Computed values

Within GGA-PBEsol, a (101)-oriented surface of Fe4 Ni4 Pt5 in I4/m (d<sub>slab</sub> = 6.9 Å) is found to have a magnetic moment of 1.30 μB/atom.

Within r²SCAN, Fe1 Ni6 in Immm is found to have a magnetic moment of 1.01 μB/atom.

Cl1 Co1 F1 in P2<sub>1</sub>/m was studied in r2SCAN+rVV10, where its magnetic moment equals 1.00 μB/atom.

Within r²SCAN, Co4 Nb5 Ti1 W2 in I4/mmm is found to have a magnetic moment of 0.47 μB/atom.